- non-crystalline 58.5Ta2O5-37.4ZrO2-4.1Nb2O5 (mol%): DFT-r2SCAN (remark: a learned potential made the glass) static dielectric constant ε0 18.1
- non-crystalline 58SnO2-34ZnO-8ZrO2 (mol%): r2SCAN+rVV10 (remark: a learned potential made the glass) ρ 6.268 g/cm3, E 119 GPa, average number of nearest neighbors per cation 5.34, average bond length d_avg 2.047 Å, formation energy per atom (E_form) -1.88 eV per atom
- non-crystalline 34.4Ta2O5-29.5Sc2O3-36.1HfO2 (mol%): r2SCAN+rVV10 (remark: a learned potential made the glass) ρ 7.115 g/cm3, E 120 GPa, average number of nearest neighbors per cation 6.04, average bond length d_avg 2.058 Å, formation energy per atom (E_form) -3.44 eV per atom
- amorphous Ge40Te37Se23: r2SCAN with HSE06's shift (remark: a learned potential made the glass) refractive index (1550 nm) 4.023
- amorphous Al57Y33Hf10 oxide: DFT-r2SCAN (remark: a learned potential made the glass) static dielectric constant ε0 12.5
- non-crystalline 54.3HfO2-26.6TiO2-12.8SiO2-6.4Ta2O5 (mol%): r2SCAN with HSE06's shift (remark: a learned potential made the glass) theoretical Eg (Tauc) 4.49 eV, refractive index (633 nm) 2.064
- non-crystalline 36.4Ga2O3-45ZnO-18.6In2O3 (mol%): r2SCAN with HSE06's shift (remark: a learned potential made the glass) refractive index (633 nm) 1.988
- non-crystalline Sb9P6Te80S5: r2SCAN+rVV10 (remark: a learned potential made the glass) ρ 5.542 g/cm3, E 19.7 GPa, mean coordination number (MCN) 2.44, average bond length d_avg 2.795 Å, formation energy per atom (E_form) 0.0901 eV per atom
- non-crystalline 78ZnO-22SiO2 (mol%): r2SCAN+rVV10 (remark: a learned potential made the glass) ρ 4.713 g/cm3, E 85.8 GPa, average number of nearest neighbors per cation 4.14, average bond length d_avg 1.908 Å, formation energy per atom (E_form) -1.98 eV per atom
- non-crystalline 34.2Bi2O3-65.8PbO (mol%): r2SCAN+rVV10 (remark: a learned potential made the glass) ρ 8.158 g/cm3, E 30.8 GPa, average number of nearest neighbors per cation 4.23, average bond length d_avg 2.269 Å, formation energy per atom (E_form) -1.21 eV per atom
- non-crystalline 27.8Ta2O5-38.9HfO2-11.1Al2O3-22.2ZrO2 (mol%): r2SCAN with HSE06's shift (remark: a learned potential made the glass) theoretical Eg (Tauc) 4.89 eV, refractive index (633 nm) 2.058
- non-crystalline C50H50 (density 2.050 g/cm³): r2SCAN+rVV10 (remark: a learned potential made the glass) E 196 GPa, mean coordination number (MCN) 3.71, average bond length d_avg 1.496 Å, formation energy per atom (E_form) 0.131 eV per atom, p 20 GPa